Within DFT (PBEsol), CrTi2HfN4 [Cmmm] (+0.5% uniaxial strain parallel to [010]) is found to have a volume of 10 Å³/atom.

Within hybrid DFT (HSE06), BaMg2Si2O7 [C2/c] (-2% uniaxial strain parallel to [100]) is found to have a calculated band gap of 6.5 eV.

Within hybrid DFT (HSE06), Sn2HfGe3Se12 [P1] is found to have a calculated smallest direct gap of 2.145 eV.

Ag3BiSe4 [C2/m] was studied in PET-OMAD-S (machine-learned potential) (remark: without LO-TO splitting), where its top optical phonon equals 195 cm-1.